BaSrLiReO6 (F-43m) by DFT-LDA (remark: doubtful: the cell and its end members may not have kept one structure) → energy of mixing from Ba2LiReO6 and Sr2LiReO6 in the Fm-3m structure 9.758 meV/atom